Calculated properties

Q: What does r²SCAN give for Ga7Al4As11 (P3m1)?
A: The shear modulus is 46 GPa and the Young's modulus is 115 GPa.

Q: What does r²SCAN give for HfFe3 (R-3m)?
A: The shear modulus is 93 GPa and the Young's modulus is 236 GPa.

Task: estimate the r²SCAN result for LaRhS<sub>3</sub> (Pnma, #62).
Answer: shear modulus 46 GPa and Young's modulus 120 GPa

Q: What does r²SCAN give for Be<sub>4</sub>AlO<sub>4</sub>N (P3m1, #156)?
A: The shear modulus is 177 GPa and the Young's modulus is 422 GPa.

Q: What does PBEsol give for Y<sub>10</sub>TiB<sub>16</sub>O<sub>3</sub> (P-3m1, #164)?
A: The shear modulus is 153 GPa and the Young's modulus is 357 GPa.

Q: What does r2SCAN+rVV10 give for Fe<sub>2</sub>Re<sub>4</sub>O<sub>16</sub>(O<sub>2</sub>)·12H<sub>2</sub>O (P-1, #2)?
A: The shear modulus is 7 GPa and the Young's modulus is 18 GPa.

Q: What does r²SCAN give for Ca2Mg4NiS7 (R-3m)?
A: The shear modulus is 51 GPa and the Young's modulus is 125 GPa.

Q: What does r²SCAN give for MgCrN<sub>2</sub> (R-3m, #166)?
A: The shear modulus is 149 GPa and the Young's modulus is 362 GPa.

Task: estimate the r2SCAN+U result for CrRhSbO<sub>6</sub> (P4<sub>2</sub>nm, #102).
Answer: shear modulus 110 GPa and Young's modulus 284 GPa

Task: estimate the r²SCAN result for CoPd<sub>5</sub>Te (P4/mmm, #123).
Answer: shear modulus 50 GPa and Young's modulus 135 GPa

Task: estimate the r2SCAN+rVV10 result for LaNdMn<sub>2</sub>As<sub>2</sub>Te<sub>2</sub> (P3m1, #156).
Answer: shear modulus 18 GPa and Young's modulus 47 GPa

Task: estimate the r2SCAN+rVV10 result for GaSn<sub>3</sub>S<sub>7</sub> (R-3, #148).
Answer: shear modulus 23 GPa and Young's modulus 57 GPa

Task: estimate the r²SCAN result for monoclinic sodium hexafluoroferrate.
Answer: shear modulus 27 GPa and Young's modulus 69 GPa

Q: What does r2SCAN+U give for CaFe8In4V2O24 (C2)?
A: The shear modulus is 41 GPa and the Young's modulus is 109 GPa.

Q: What does r²SCAN give for Cu2Sb-type MnFeAs?
A: The shear modulus is 52 GPa and the Young's modulus is 132 GPa.

Q: What does r²SCAN give for TiWO<sub>4</sub> (P2<sub>1</sub>/m, #11)?
A: The shear modulus is 107 GPa and the Young's modulus is 272 GPa.

Task: estimate the r²SCAN result for ZnCo3S4 (Pmn21).
Answer: shear modulus 33 GPa and Young's modulus 87 GPa

Task: estimate the r²SCAN result for MgSc<sub>2</sub>S<sub>4</sub> (magnesium scandium sulfide) (Cmcm, #63).
Answer: shear modulus 25 GPa and Young's modulus 67 GPa

Task: estimate the r²SCAN result for TiHS (P-6m2, #187).
Answer: shear modulus 85 GPa and Young's modulus 213 GPa

Task: estimate the r2SCAN+U result for Mn<sub>2</sub>TiO<sub>6</sub> (P2<sub>1</sub>, #4).
Answer: shear modulus 112 GPa and Young's modulus 282 GPa

Q: What does r2SCAN+U give for Li<sub>2</sub>FeF<sub>4</sub> (I4/m, #87)?
A: The shear modulus is 8 GPa and the Young's modulus is 18 GPa.

Q: What does r2SCAN+U give for MnSi<sub>2</sub>B<sub>2</sub>O<sub>8</sub> (P-31c, #163)?
A: The shear modulus is 74 GPa and the Young's modulus is 190 GPa.

Task: estimate the r2SCAN+rVV10 result for Cr2ZrGeS6 (Fdd2).
Answer: shear modulus 42 GPa and Young's modulus 102 GPa

Q: What does r2SCAN+U give for Li<sub>2</sub>MnGeO<sub>4</sub> (Pmn2<sub>1</sub>, #31)?
A: The shear modulus is 41 GPa and the Young's modulus is 106 GPa.